| Crystal | Space group | System | Functional | Remark | Nominal tensile strain at the stress maximum [%] |
|---|---|---|---|---|---|
| rhombohedral LN | R3c | LiNbO3 structure, under uniaxial tensile stress along [10-10] | RPBE | not checked against measurements; the functionals may not fail in the same way | 5.3 |